{"formula": "brannerite-type V2MgO6", "xc": "HSE06", "computed E_gap [eV]": 4.2}
{"formula": "Y6Ca2BaO12", "sg": "#174", "xc": "PBE0", "total (electronic + ionic) dielectric constant": 22}
{"formula": "SnYF7", "sg": "#4", "xc": "r²SCAN0", "heat of formation [eV atom⁻¹]": -3.6}
{"formula": "Ti3CN2", "sg": "#71", "xc": "Meep, on r²SCAN", "wire-grid PER at 193 nm [dB]": 25.0, "wire-grid polarizer transmittance at 193 nm [%]": 30}